ωB97X-D3(BJ) run on gaseous SiCl2(NEt2), name: dichloro(diethylamido)silicon finished: Hirshfeld charge on the Si atom = 0.28 e, Hirshfeld charge on each Cl atom = -0.13 e, Hirshfeld charge on the diethylamido ligand = -0.02 e, Hirshfeld spin population on the Si atom = 0.62, Hirshfeld spin population on each Cl atom = 0.10, Hirshfeld spin population on the diethylamido ligand = 0.16